Task: estimate the binary-encounter-Bethe (BEB) theory on Hartree-Fock orbitals with an ωB97M-V threshold result for gaseous SiO (name: silicon monoxide) (remark: not checked against measurements).
Answer: total electron impact ionisation cross-section at 100 eV 4.34 Å², total electron impact ionisation cross-section at 200 eV 3.47 Å², total electron impact ionisation cross-section at 500 eV 2.05 Å² and total electron impact ionisation cross-section at 1000 eV 1.25 Å²

Q: What does binary-encounter-Bethe (BEB) theory on Hartree-Fock orbitals with an ωB97M-V threshold give for gaseous GeF4(PMe3) (name: tetrafluoro(trimethylphosphine)germanium) (remark: not checked against measurements)?
A: The total electron impact ionisation cross-section at 100 eV is 16.5 Å², the total electron impact ionisation cross-section at 200 eV is 14.1 Å², the total electron impact ionisation cross-section at 500 eV is 8.80 Å² and the total electron impact ionisation cross-section at 1000 eV is 5.47 Å².

Q: What does binary-encounter-Bethe (BEB) theory on Hartree-Fock orbitals with an ωB97M-V threshold give for gaseous As(NCO)3 (name: tris(isocyanato)arsine) (remark: not checked against measurements)?
A: The total electron impact ionisation cross-section at 100 eV is 14.2 Å², the total electron impact ionisation cross-section at 200 eV is 12.2 Å², the total electron impact ionisation cross-section at 500 eV is 7.55 Å² and the total electron impact ionisation cross-section at 1000 eV is 4.68 Å².

Task: estimate the binary-encounter-Bethe (BEB) theory on Hartree-Fock orbitals with an ωB97M-V threshold result for gaseous GeBr3I (name: tribromoiodogermane) (remark: not checked against measurements).
Answer: total electron impact ionisation cross-section at 100 eV 17.8 Å², total electron impact ionisation cross-section at 200 eV 13.1 Å², total electron impact ionisation cross-section at 500 eV 7.28 Å² and total electron impact ionisation cross-section at 1000 eV 4.31 Å²

Task: estimate the binary-encounter-Bethe (BEB) theory on Hartree-Fock orbitals with an ωB97M-V threshold result for gaseous CHF2I (name: difluoroiodomethane) (remark: not checked against measurements).
Answer: total electron impact ionisation cross-section at 100 eV 8.37 Å², total electron impact ionisation cross-section at 200 eV 6.81 Å², total electron impact ionisation cross-section at 500 eV 4.12 Å² and total electron impact ionisation cross-section at 1000 eV 2.54 Å²

Task: estimate the binary-encounter-Bethe (BEB) theory on Hartree-Fock orbitals with an ωB97M-V threshold result for gaseous TaCl4(NSi2H6) (name: tetrachloro(disilylamido)tantalum) (remark: not checked against measurements; Hartree-Fock's electronic state may differ from DFT's).
Answer: total electron impact ionisation cross-section at 100 eV 24.0 Å², total electron impact ionisation cross-section at 200 eV 18.6 Å², total electron impact ionisation cross-section at 500 eV 10.7 Å² and total electron impact ionisation cross-section at 1000 eV 6.45 Å²

Task: estimate the binary-encounter-Bethe (BEB) theory on Hartree-Fock orbitals with an ωB97M-V threshold result for gaseous Nb(vinyl)Cl4 (name: tetrachloro(vinyl)niobium) (remark: not checked against measurements; Hartree-Fock's electronic state may differ from DFT's).
Answer: total electron impact ionisation cross-section at 100 eV 19.5 Å², total electron impact ionisation cross-section at 200 eV 15.4 Å², total electron impact ionisation cross-section at 500 eV 8.93 Å² and total electron impact ionisation cross-section at 1000 eV 5.39 Å²

Q: What does binary-encounter-Bethe (BEB) theory on Hartree-Fock orbitals with an ωB97M-V threshold give for gaseous SiOF(OH) (name: fluoro(hydroxo)oxosilicon) (remark: not checked against measurements)?
A: The total electron impact ionisation cross-section at 100 eV is 6.46 Å², the total electron impact ionisation cross-section at 200 eV is 5.63 Å², the total electron impact ionisation cross-section at 500 eV is 3.57 Å² and the total electron impact ionisation cross-section at 1000 eV is 2.23 Å².

Q: What does binary-encounter-Bethe (BEB) theory on Hartree-Fock orbitals with an ωB97M-V threshold give for gaseous GaF2 (name: gallium difluoride) (remark: not checked against measurements)?
A: The total electron impact ionisation cross-section at 100 eV is 4.58 Å², the total electron impact ionisation cross-section at 200 eV is 4.28 Å², the total electron impact ionisation cross-section at 500 eV is 2.97 Å² and the total electron impact ionisation cross-section at 1000 eV is 1.96 Å².

Task: estimate the binary-encounter-Bethe (BEB) theory on Hartree-Fock orbitals with an ωB97M-V threshold result for gaseous PtBr2 (name: platinum dibromide) (remark: not checked against measurements; Hartree-Fock's electronic state may differ from DFT's).
Answer: total electron impact ionisation cross-section at 100 eV 11.9 Å², total electron impact ionisation cross-section at 200 eV 9.32 Å², total electron impact ionisation cross-section at 500 eV 5.43 Å² and total electron impact ionisation cross-section at 1000 eV 3.28 Å²

Q: What does binary-encounter-Bethe (BEB) theory on Hartree-Fock orbitals with an ωB97M-V threshold give for gaseous Si(O)H2 (name: dihydridooxosilicon) (remark: not checked against measurements)?
A: The total electron impact ionisation cross-section at 100 eV is 5.11 Å², the total electron impact ionisation cross-section at 200 eV is 4.10 Å², the total electron impact ionisation cross-section at 500 eV is 2.42 Å² and the total electron impact ionisation cross-section at 1000 eV is 1.47 Å².

Task: estimate the binary-encounter-Bethe (BEB) theory on Hartree-Fock orbitals with an ωB97M-V threshold result for gaseous Si(tBu)F3 (name: (tert-butyl)trifluorosilane) (remark: not checked against measurements).
Answer: total electron impact ionisation cross-section at 100 eV 14.5 Å², total electron impact ionisation cross-section at 200 eV 12.3 Å², total electron impact ionisation cross-section at 500 eV 7.59 Å² and total electron impact ionisation cross-section at 1000 eV 4.70 Å²

Q: What does binary-encounter-Bethe (BEB) theory on Hartree-Fock orbitals with an ωB97M-V threshold give for gaseous GeCl(OMe) (name: chloro(methoxo)germanium) (remark: not checked against measurements)?
A: The total electron impact ionisation cross-section at 100 eV is 10.1 Å², the total electron impact ionisation cross-section at 200 eV is 8.00 Å², the total electron impact ionisation cross-section at 500 eV is 4.67 Å² and the total electron impact ionisation cross-section at 1000 eV is 2.82 Å².

Task: estimate the binary-encounter-Bethe (BEB) theory on Hartree-Fock orbitals with an ωB97M-V threshold result for gaseous MoO2(OMe)2 (name: dimethoxodioxomolybdenum) (remark: not checked against measurements; Hartree-Fock's electronic state may differ from DFT's).
Answer: total electron impact ionisation cross-section at 100 eV 14.1 Å², total electron impact ionisation cross-section at 200 eV 12.1 Å², total electron impact ionisation cross-section at 500 eV 7.52 Å² and total electron impact ionisation cross-section at 1000 eV 4.67 Å²

Q: What does binary-encounter-Bethe (BEB) theory on Hartree-Fock orbitals with an ωB97M-V threshold give for gaseous Al(OMe)3 (name: trimethoxoaluminium) (remark: not checked against measurements)?
A: The total electron impact ionisation cross-section at 100 eV is 15.2 Å², the total electron impact ionisation cross-section at 200 eV is 12.5 Å², the total electron impact ionisation cross-section at 500 eV is 7.56 Å² and the total electron impact ionisation cross-section at 1000 eV is 4.63 Å².

Q: What does binary-encounter-Bethe (BEB) theory on Hartree-Fock orbitals with an ωB97M-V threshold give for gaseous ZrO(OH)2 (name: dihydroxooxozirconium) (remark: not checked against measurements; Hartree-Fock's electronic state may differ from DFT's)?
A: The total electron impact ionisation cross-section at 100 eV is 9.35 Å², the total electron impact ionisation cross-section at 200 eV is 7.96 Å², the total electron impact ionisation cross-section at 500 eV is 4.94 Å² and the total electron impact ionisation cross-section at 1000 eV is 3.06 Å².